- trigonal Hf2ZrNb2S10 in P3m1, vanadium at the niobium position (site 1 of 2), 1 in 6: rVV10 density of states within about 0.4 eV of the Fermi energy 0.322 states/eV per atom, spin polarization ratio near the Fermi energy 10.87 %, total magnetization of the cell 2.628 μ_B, largest local spin magnetic moment μ_spin 1.678 μ_B
- cubic perovskite silver niobate: r2SCAN+rVV10 calculated VBM–CBM gap 1.81 eV [expt.: AgNbO3 (perovskite): band gap = 2.8 eV]
- GeSi3 in I-42d, (110) surface, 15.5 Å film, hydrogen-capped: HSE06 hybrid DFT calculated VBM–CBM gap 1.44 eV
- Rh3Cu in C2/m, neutral O interstitial, 32-atom cell, Cu-rich: r2SCAN meta-GGA formation energy 0.87 eV
- LaRuIn in P-62m: PET-OMAD-S (machine-learned potential) (remark: without LO-TO splitting) highest Γ-point phonon frequency 175 1/cm
- orthorhombic BaSr2Zn4 in Immm: PET-OMat-S (machine-learned potential) bulk modulus B0 25 GPa
- triclinic magnesium titanate in P-1, (1 0 0) surface, 10.0 Å film: HSE06 hybrid DFT conduction band minimum below the vacuum level 1.33 eV
- orthorhombic NaTlO in Pmmn, lead at the thallium position (Pb_Tl), 1 in 8: r2SCAN meta-GGA (remark: doubtful: the moment doesn't fit the electron count, so bands are partly filled on this k-mesh) calculated maximum gap around the Fermi energy 0.749 eV, calculated occupied-unoccupied gap 0.000 eV
- Pb7S6Se in R-3, neutral Pb vacancy (next to 6 S), 28-atom cell, from the pure elements: r2SCAN+rVV10 (remark: doubtful) formation energy 2.25 eV
- β-As2Te3 in R-3m: MS2 calculated min. direct gap 0.192 eV [expt.: As2Te3 (monoclinic, C2/m): band gap = 1.0 eV (0 K)]
- rhombohedral Sc4RhAu2Ag in R-3m, (10-10) surface, 6.8 Å film: DFT (PBEsol) workfunction 3.50 eV
- monoclinic Mg8Rh2Au in C2/m, (0 0 1) surface, 18.5 Å film: DFT (PBEsol) calculated VBM–CBM gap 0.00 eV
- monoclinic Ca2TiSiSe2O12 in C2: MACE-MPA-0 (machine-learned potential) isotropic shear modulus μ (Hill approximation) 55.88 GPa, Young's modulus (Voigt–Reuss–Hill average) 144.2 GPa, highest zone-center phonon frequency of the computed cell 704.2 1/cm, energy relative to the composition-weighted average of CaTiSeO6 and CaSiSeO6 in their P312 forms 2.725 meV atom⁻¹, ν_VRH 0.290, speed of sound (longitudinal, polycrystalline) 6.960 km s⁻¹
- monoclinic Cd3Hg5Te8 in Cm, phosphorus at the tellurium position (P_Te) (site 6 of 8), 1 in 16: r2SCAN meta-GGA unit-cell edge length a 30.31 Å, unit cell dimension b 4.607 Å, c-axis length 7.952 Å, avg. dopant–NN distance (4 neighbors) 2.492 Å, ΔV/V (per-atom volumes) -2.429 %
- tetragonal Sc10Ge4N3 in I4/mmm, neutral nitrogen-site vacancy (V_N) (site 1 of 2), 34-atom cell, from the pure elements: HSE06 hybrid DFT (remark: doubtful: it includes the strain energy of another functional's geometry) formation energy 4.61 eV
- orthorhombic LaNiGe2 in Pnma: DFT (PBEsol) density of states within about 0.4 eV of the Fermi energy 0.413 states/eV per atom